Simulation summary

NiAl (CsCl prototype), Σ3 (112)[1-10] symmetric tilt grain boundary, Mo on Ni site, optimal segregation site, A = 0.80 nm² per solute atom; r2SCAN meta-GGA; d_min(Mo-Al) at the Mo solute 2.51 angstrom; d_min(Mo-Ni) at the Mo solute 2.83 angstrom; net atomic charge of the Mo solute (Bader) -2.56 e; on-site moment of the Mo solute by Hirshfeld population analysis 0.00 Bohr magnetons; Voronoi atomic volume of segregated Mo 13.1 Å3